crystal  symmetry  system  method  remark  electron band mass [m_e]  measured
trigonal ordered WSe<sub>0.75</sub>Te<sub>1.25</sub>  P3m1, No. 156  +1.6% equibiaxial strain in (0001)  r2SCAN+rVV10  -  0.52  -
cubic potassium iodide (KI)  Pm-3m, No. 221  +0.8% equibiaxial strain in (110)  DFT-PBEsol  -  0.28  unstrained KI (Fm-3m): electron mass 0.536 m_e (polaron mass, low temperature, cyclotron resonance)
BiCl3  -  sheet  revPBE  -  0.83  -
rhombohedral Sc<sub>3</sub>BN<sub>4</sub>  R-3m, No. 166  -  DFT (r2SCAN)  -  0.32  -
monoclinic ordered Mg<sub>0.6</sub>Zn<sub>0.4</sub>O  C2/m, No. 12  +1.6% biaxial strain parallel to (001), zero out-of-plane strain  PBE+D4  -  0.26  -
tetragonal ordered Cd<sub>0.5</sub>Zn<sub>0.5</sub>Te  P-4m2, No. 115  +0.8% [001] uniaxial strain  MS2  -  0.09  -
rhombohedral silver scandium fluoride (AgScF<sub>4</sub>)  R-3m, No. 166  -  rSCAN  -  0.64  -
orthorhombic NaZnHBr<sub>2</sub>  Pmmm, No. 47  -  WC  -  0.69  -
ordered In₀.₂₅Ga₀.₂₅Al₀.₅N  P4̄2m, #111  +1.5% biaxial strain parallel to (100)  DFT (LDA)  -  0.22  -
wolframite NiWO<sub>4</sub>  -  +1.5% equibiaxial strain in (001)  PW91  -  1.07  -
tetragonal scandium indium aluminum nitride (ScInAlN<sub>3</sub>)  I4mm, No. 107  -  DFT-PBE  doubtful  0.33  -
tetragonal sodium lanthanum titanium oxide (NaLaTi<sub>2</sub>O<sub>6</sub>)  P4/mmm, No. 123  -  optB88-vdW  doubtful  0.62  -
orthorhombic AlB<sub>3</sub>N<sub>2</sub>As<sub>2</sub>  Pmm2, No. 25  pressure: 4 GPa  rev-vdW-DF2  -  0.42  -
tetragonal potassium lanthanum zirconium oxide (KLaZr<sub>2</sub>O<sub>6</sub>)  P4/mmm, No. 123  -  DFT (LDA)  -  0.55  -
cubic cesium vanadium lead bromide (Cs<sub>2</sub>VPbBr<sub>6</sub>)  Fm-3m, No. 225  -  revPBE  -  0.62  -
RbKNb2O6  P4/mmm  -  DFT (LDA)  -  0.36  -
rhombohedral LiBS<sub>2</sub>  R3m, No. 160  pressure: 4 GPa  PW91  -  0.45  -
ordered GaSe<sub>0.5</sub>S<sub>0.5</sub>  -  two-dimensional structure, uniaxial Δa/a<sub>0</sub> = +2% at fixed transverse dimensions, with a the shortest lattice vector  revTPSS  -  0.19  -
orthorhombic ordered Sn<sub>0.5</sub>Ge<sub>0.5</sub>S  Pmn2<sub>1</sub>, No. 31  -  rev-vdW-DF2  doubtful  0.25  -
rhombohedral sodium lithium bismuth oxide (NaLiBi<sub>2</sub>O<sub>6</sub>)  R3, No. 146  -  DFT-PBEsol  -  0.35  -
monoclinic indium aluminum oxide (InAlO<sub>3</sub>)  C2/m, No. 12  -  DFT-PBEsol  -  0.25  -
LaLuAl2O6  I-42m  -  DFT (r2SCAN)  -  0.69  -
tetragonal YGe<sub>2</sub>NbO<sub>8</sub>  I-4, No. 82  +2% [100] uniaxial strain  DFT-PBEsol  doubtful: the k-points may have missed a band edge, or a crossing of bands  2.12  -
wurtzite AlN  P63mc  at 12 GPa  DFT (LDA)  -  0.33  -